DFT results

A C atom (in C4H9O2Sb; bonded to H, O and C) of the adsorbed product of the step O-Sb(OEt)2* + H → O-Sb(OEt)(OCHMe)* + H2 (earlier: Sb(OEt)3 binds at O-H and loses OEt as EtOH) on OH-terminated α-cristobalite SiO2(101) bearing 4.9 single Si–OH groups per square nanometer (0.61 nm⁻² coverage) was studied in r2SCAN on r2SCAN+rVV10 geometries (remark: the product may have lower forms), where its Bader charge of C (ground state) equals 0.47 e and its local spin moment of C (ground state) equals 0.43 μB.

Within r2SCAN on r2SCAN+rVV10 geometries, a C atom (bonded to 2 H, and to Cl and Si of the surface) of intact adsorbed CH2 on Si(100)-(2×1) with the dangling bond of every dimer atom saturated by one Cl (0.85 nm⁻² coverage) (remark: at best metastable, as a reacted form is lower) is found to have a Bader charge of C (ground state) of -0.53 e.

A C atom (in CHO2; bonded to H and 2 O, and to 2 Ti of the surface) of reacted HCOOH (split into CHO2 (on Ti) and H (on Ti)) on clean Ti(0001) (0.84 nm⁻² coverage) was studied in r2SCAN on r2SCAN+rVV10 geometries (remark: other products may be lower), where its Bader charge of C (ground state) equals 0.50 e, its Bader charge of C (with the core hole, counting its charge) equals -0.20 e and its adsorbate's gain of Bader electrons with the core hole (which overstates the charge transfer) equals 0.61.

A C atom (bonded to 3 H and C) of intact adsorbed BuOH on hydroxylated anatase TiO2(001), with 4.7 terminal OH per nm² (coverage 0.78 per nm²) was studied in r2SCAN on r2SCAN+rVV10 geometries (remark: the real surface's full reconstruction is left out), where its Bader charge of C (ground state) equals -0.01 e, its Bader charge of C (with the core hole, counting its charge) equals -1.05 e and its adsorbate's gain of Bader electrons with the core hole (which overstates the charge transfer) equals 0.06.

A C atom (bonded to 2 H and 2 C) of intact adsorbed Si(nPr)(OMe)3 on clean Mo(110) (0.65 nm⁻² coverage) was studied in r2SCAN on r2SCAN+rVV10 geometries (remark: at best metastable, as a reacted form is lower; the hole is probably overscreened in this small cell; a charge-transfer final state, so the main line may lie higher), where its Bader charge of C (with the core hole, counting its charge) equals -1.07 e and its adsorbate's gain of Bader electrons with the core hole (which overstates the charge transfer) equals 0.52.

A C atom (in CH3; bonded to 3 H, and to Si of the surface) of reacted SiMe3(NHSiMe3) (split into C5H16NSi2 (on N and Si) and CH3 (on Si)) on bare β-Si3N4(0001) (coverage 0.67 per nm²) was studied in r2SCAN on r2SCAN+rVV10 geometries (remark: the surface is metastable, as it has a lower form; other products may be lower), where its Bader charge of C (ground state) equals -0.83 e, its Bader charge of C (with the core hole, counting its charge) equals -1.47 e and its adsorbate's gain of Bader electrons with the core hole (which overstates the charge transfer) equals 0.25.

Within r2SCAN on r2SCAN+rVV10 geometries, a C atom (bonded to 3 H and C; 1.4 Å above the adsorbate-free surface's top heavy atom) of intact adsorbed ZnEt2 on fluorinated monoclinic HfO2(-111), with 18.3 F per nm² (coverage 0.76 per nm²) (remark: the surface is metastable, as it has a lower form; a bond of the surface opens) is found to have a Bader charge of C (ground state) of -0.01 e, a Bader charge of C (with the core hole, counting its charge) of -1.09 e and an adsorbate's gain of Bader electrons with the core hole (which overstates the charge transfer) of 0.09.

A C atom (bonded to H, 2 C and Hf; one of 8 alike) of intact adsorbed Hf(MeCp)2Me(OMe) on amorphous Al2O3 with 7.2 OH per nm² (coverage 0.45 per nm²) was studied in r2SCAN on r2SCAN+rVV10 geometries (remark: one small patch, and a learned potential made the glass; the surface is metastable, as it has a lower form; a bond of the surface opens), where its Bader charge of C (ground state) equals -0.22 e, its Bader charge of C (with the core hole, counting its charge) equals -1.29 e, its adsorbate's gain of Bader electrons with the core hole (which overstates the charge transfer) equals 0.07 and its range of the initial-state C 1s shifts over the like atoms (highest less lowest) equals 0.26 eV.

A C atom (in C2H6Al; bonded to 3 H and Al; one of 2 alike) of the adsorbed product of the step Si-H* + AlMe3 → Si-AlMe2* + CH4 on H-terminated Si0.5Ge0.5(100)-(2×1) (one H per dimer atom) (0.82 nm⁻² coverage) was studied in r2SCAN on r2SCAN+rVV10 geometries (remark: one random arrangement of the alloy; the product may have lower forms), where its Bader charge of C (ground state) equals -0.77 e, its Bader charge of C (with the core hole, counting its charge) equals -1.39 e and its adsorbate's gain of Bader electrons with the core hole (which overstates the charge transfer) equals 0.24.

Within DFT (r2SCAN), a complex of a Sc-for-Si substitution and an O interstitial defect in 4H-CSi (P6_3mc) (4H polytype, charge -3, on the Si site with 4 C at 1.88 to 1.89 Å, atom: C with 3 Si at 1.79 to 1.86 Å and 1 Sc at 2.17 Å, 2.2 Å from the defect) is found to have a Bader charge of C (ground state) of -2.64 e and a change in the Bader charge of C (from the perfect crystal) of 0.09 e.

A C atom (in C2H5Zn; bonded to 3 H and C) of the adsorbed product of the step O-H* + ZnEt2 → O-ZnEt* + C2H6 on GaN(0001), with OH on three in four of the top Ga atoms and H2O on the rest (coverage 0.95 per nm²) was studied in r2SCAN on r2SCAN+rVV10 geometries (remark: the slab has an unscreened polarization field; the surface is metastable, as it has a lower form; the product may have lower forms), where its Bader charge of C (ground state) equals 0.04 e, its Bader charge of C (with the core hole, counting its charge) equals -1.08 e and its adsorbate's gain of Bader electrons with the core hole (which overstates the charge transfer) equals 0.10.

A C atom (bonded to H, 2 C and Co; one of 5 alike) of intact adsorbed CoCp(CO)2 on unpassivated germanium (100) in the p(2×2) tilted-dimer structure (0.78 nm⁻² coverage) was studied in r2SCAN on r2SCAN+rVV10 geometries (remark: less sure, as electrons probably drifted into a level that the hole pulls down), where its Bader charge of C (with the core hole, counting its charge) equals -1.23 e and its adsorbate's gain of Bader electrons with the core hole (which overstates the charge transfer) equals 0.40.

Within r2SCAN on r2SCAN+rVV10 geometries, a C atom (bonded to 3 H and N; C-N 1.43 Å; one of 7 alike) of intact adsorbed Sn(NMe2)4 on bare monoclinic ZrO2(-111) (coverage 0.75 per nm²) is found to have a Bader charge of C (ground state) of 0.40 e, a Bader charge of C (with the core hole, counting its charge) of -0.74 e, an adsorbate's gain of Bader electrons with the core hole (which overstates the charge transfer) of 0.12 and a range of the initial-state C 1s shifts over the like atoms (highest less lowest) of 0.41 eV.

A complex of a C-for-As substitution and a Sn-for-Ga substitution in cubic AsGa (charge 0, atom: C with 3 Ga at 2.06 Å and 1 Sn at 2.21 Å, part of the defect) was studied in DFT (r2SCAN), where its Bader charge of C (ground state) equals -1.25 e.

Within r2SCAN on r2SCAN+rVV10 geometries, a C atom (in C2H6Al; bonded to 3 H and Al; C-Al 2.02 Å) of the adsorbed product of the step AlHMe2 → AlMe2* + H* on clean Co(0001) (1.19 nm⁻² coverage) (remark: the product may have lower forms) is found to have a Bader charge of C (ground state) of -0.67 e, a Bader charge of C (with the core hole, counting its charge) of -1.36 e and an adsorbate's gain of Bader electrons with the core hole (which overstates the charge transfer) of 0.57.

A C atom (in a molecule with no bond to the surface; bonded to 3 H and Si; one of 3 alike) of intact adsorbed SiMe3(NMe2) on Ru(0001), with a full layer of H in fcc hollows (coverage 0.99 per nm²) was studied in r2SCAN on r2SCAN+rVV10 geometries, where its Bader charge of C (ground state) equals -0.77 e.

A C atom (bonded to 3 H and B) of intact adsorbed BMe3 on pristine C54 TiSi2(001) (0.64 nm⁻² coverage) was studied in r2SCAN on r2SCAN+rVV10 geometries (remark: the thin slab distorts; the surface is metastable, as it has a lower form; a bond of the surface opens), where its Bader charge of C (ground state) equals -0.63 e, its Bader charge of C (with the core hole, counting its charge) equals -1.34 e and its adsorbate's gain of Bader electrons with the core hole (which overstates the charge transfer) equals 0.54.

Within r2SCAN on r2SCAN+rVV10 geometries, a C atom (in C2H6N; bonded to 3 H and N; one of 4 alike) of the adsorbed product of the step Ti(NMe2)3* → Ti(NMe2)2* + NMe2* (earlier: Ti(NMe2)4 dissociates at its bond to NMe2) on clean Ir(111) (0.98 nm⁻² coverage) (remark: the product may have lower forms) is found to have a Bader charge of C (ground state) of 0.37 e, a Bader charge of C (with the core hole, counting its charge) of -0.76 e, an adsorbate's gain of Bader electrons with the core hole (which overstates the charge transfer) of 0.67 and a range of the initial-state C 1s shifts over the like atoms (highest less lowest) of 0.34 eV.

Within r2SCAN on r2SCAN+rVV10 geometries, a C atom (in C2H5; bonded to 2 H and C, and to Zn of the surface) of reacted ZnEt2 (split into C2H5Zn (on O) and C2H5 (on Zn)) on hydroxylated wz-ZnO(0001) (5.6 μ-OH nm⁻²) (0.92 nm⁻² coverage) (remark: the slab has an unscreened polarization field; other products may be lower) is found to have a Bader charge of C (ground state) of -0.22 e, a Bader charge of C (with the core hole, counting its charge) of -1.11 e and an adsorbate's gain of Bader electrons with the core hole (which overstates the charge transfer) of 0.38.

Within r2SCAN on r2SCAN+rVV10 geometries, a C atom (bonded to 2 H and 2 C; one of 2 alike) of intact adsorbed Ru(EtCp)2 on clean (111) surface of Cu2O (0.81 nm⁻² coverage) (remark: another termination may be more stable; the surface is metastable, as it has a lower form) is found to have a Bader charge of C (ground state) of 0.08 e, a Bader charge of C (with the core hole, counting its charge) of -1.06 e and an adsorbate's gain of Bader electrons with the core hole (which overstates the charge transfer) of 0.14.

A C atom (in C3H9Si; bonded to 3 H and Si; one of 3 alike) of the adsorbed product of the step SiHMe3 → SiMe3* + H* on bare Cu(111) (coverage 1.14 per nm²) was studied in r2SCAN on r2SCAN+rVV10 geometries (remark: the product may have lower forms), where its Bader charge of C (ground state) equals -0.72 e, its Bader charge of C (with the core hole, counting its charge) equals -1.39 e and its adsorbate's gain of Bader electrons with the core hole (which overstates the charge transfer) equals 0.48.

A C atom (in C6H14N; bonded to 3 H and C; one of 4 alike) of the adsorbed product of the step SiH3(NiPr2) → SiH3* + NiPr2* on clean (100) surface of TiN (0.86 nm⁻² coverage) was studied in r2SCAN on r2SCAN+rVV10 geometries (remark: the product may have lower forms; the hole is probably overscreened in this small cell), where its Bader charge of C (with the core hole, counting its charge) equals -1.10 e and its adsorbate's gain of Bader electrons with the core hole (which overstates the charge transfer) equals 0.48.

A C atom (bonded to 2 H, N and C; C-N 1.47 Å, C-C 1.52 Å; one of 2 alike) of intact adsorbed SiH2(NEt2)2 on pristine (010) facet of Pnma NiSi (smallest lattice constant b) (0.44 nm⁻² coverage) was studied in r2SCAN on r2SCAN+rVV10 geometries (remark: the thin slab distorts; the surface is metastable, as it has a lower form; a charge-transfer final state, so the main line may lie higher), where its Bader charge of C (with the core hole, counting its charge) equals -0.72 e and its adsorbate's gain of Bader electrons with the core hole (which overstates the charge transfer) equals 0.43.

Within r2SCAN on r2SCAN+rVV10 geometries, a C atom (bonded to O and 2 C, and to As of the surface) of intact adsorbed hexafluoroacetylacetone (enol) on clean (110) surface of In0.5Ga0.5As (0.69 nm⁻² coverage) (remark: the alloy is an ordered stand-in) is found to have a Bader charge of C (ground state) of 0.47 e, a Bader charge of C (with the core hole, counting its charge) of -0.50 e and an adsorbate's gain of Bader electrons with the core hole (which overstates the charge transfer) of 0.60.